formula, space group, theory, result
La3RhRu, "P21/c, monoclinic", r2SCAN, volume 27.5 Å³ per atom
AsLa3P2, "I4/mmm, tetragonal", r2SCAN+rVV10, reflectance (450 nm) 31 %; reflectance (550 nm) 31 %; reflectance (633 nm) 34 %; reflectance (650 nm) 34 %
Tl2PbTcBr8, P2/m, r2SCAN+rVV10 shifted to the HSE06 gap, calculated onset above band gap 0.10 eV; onset of direct absorption at 10 per μm 2.13 eV; direct absorption at 589 nm 7.3 per μm; efficiency of an ideal solar cell 0.5 μm thick by direct absorption 24.2 %
GaSiZr, "Cmcm, orthorhombic", r2SCAN, mean Bader charge (Zr) 1.38 e; mean Bader charge (Ga) -0.39 e; mean Bader charge (Si) -0.99 e
Ac3N5O2Ta2, "I4/mmm, tetragonal", r2SCAN, r2SCAN gap without the coupling 0.80 eV
BiPtSi, "R-3m, rhombohedral", r2SCAN+rVV10, mean Bader basin volume (Pt) 24.5 Å³; mean Bader basin volume (Si) 11.0 Å³; mean Bader basin volume (Bi) 28.8 Å³
AlTi2V, "P4/mmm, tetragonal", r2SCAN, formation energy -0.26 eV per atom
CrHf3Li4S8, "R-3m, rhombohedral", r2SCAN, nearest neighbours (Cr–S) 2.55 Å; nearest neighbours (Hf–S) 2.56 Å; nearest neighbours (Li–S) 2.60 Å
BaLa2Zn3, P4/mmm, r2SCAN, plasma frequency 3.60 eV; rms Fermi velocity 4.64 ×10⁵ m/s; resistivity times mean free path 19.5 ×10⁻¹⁶ Ω m²; lowest plasma frequency 3.33 eV; highest plasma frequency 3.72 eV; resistivity times mean free path along best axis 17.4 ×10⁻¹⁶ Ω m²
Nb2Pd3Se8, "Pbam, orthorhombic", r2SCAN, calculated least direct gap 0.77 eV
AgAl2InSc4, "R-3m, rhombohedral", r2SCAN, colour CIELAB (L*) 77; colour CIELAB (a*) 1; colour CIELAB (b*) 5; colour CIELAB (C*) 5
Ni10ScSr, "Pmmm, orthorhombic", r2SCAN, plasma frequency 3.81 eV; rms Fermi velocity 3.08 ×10⁵ m/s; resistivity times mean free path 12.5 ×10⁻¹⁶ Ω m²; lowest plasma frequency 3.41 eV; highest plasma frequency 4.26 eV; resistivity times mean free path along best axis 9.73 ×10⁻¹⁶ Ω m²